Computed values

Measurements on W (Im-3m) find a shear modulus of 152 GPa (single crystal, same in all crystal directions), a Young's modulus of 410 GPa (wire), a C11 of 501 GPa (bcc, single crystal, 298 K) and a C12 of 199 GPa (single crystal, 298 K). GGA-PBE gives W a DOS within ~0.2 eV of EF of 0.452 states/eV per atom, a mean carrier speed at the Fermi energy of 7.936 10⁵ m/s, a Hill-averaged shear modulus GH of 147.7 GPa, a VRH Young's modulus of 381.5 GPa, an elastic stiffness coefficient c11 of 512.1 GPa and an elastic stiffness coefficient c12 of 202.2 GPa. r²SCAN+rVV10 predicts that Tl6AsSbO6 (space group Cm) has a theoretical band gap Eg of 1.5 eV. MACE-MPA-0 (machine-learned potential) gives intermetallic RhCo₄ (space group I4/mmm) (remark: without LO-TO splitting) a highest optical phonon frequency at Γ of 226 cm^-1. GW (G0W0@PBE) gives antifluorite Li2S (space group Fm-3m) (+1% biaxial strain in the (001) plane) a theoretical lowest direct bandgap of 5.962 eV.